Q: What does r²SCAN give for TiNbC2 [R-3m]?
A: The r2SCAN resistivity of a square wire of width 8 nm at 300 K, including any spin-orbit correction is 32.7 uOhm cm, the r2SCAN Drude scattering time τ of electrons at 300 K, including any SOC correction is 7.4 fs, the phonon contribution to the electrical resistivity at 77 K (Ziman formula) is 1.41 uOhm cm, the plasma frequency ωp (r²SCAN, with any spin-orbit correction) is 5.92 eV, the d ln ρe-ph/dT at T = 300 K (r2SCAN, SOC-corrected where applicable) is 0.465 % per K and the maximum-to-minimum directional resistivity ratio from r2SCAN with any spin-orbit coupling correction is 1.06.

Task: estimate the r²SCAN result for Sc5Se6 [C2/m].
Answer: r2SCAN resistivity of a square wire of width 8 nm at 300 K, including any spin-orbit correction 42.6 uOhm cm, r2SCAN Drude scattering time τ of electrons at 300 K, including any SOC correction 9.1 fs, phonon-limited resistivity at 77 K from the Ziman formula (r2SCAN, including any spin-orbit correction) 5.25 uOhm cm, plasma frequency ωp (r²SCAN, with any spin-orbit correction) 3.80 eV, d ln ρe-ph/dT at T = 300 K (r2SCAN, SOC-corrected where applicable) 0.367 % per K and maximum-to-minimum directional resistivity ratio from r2SCAN with any spin-orbit coupling correction 1.79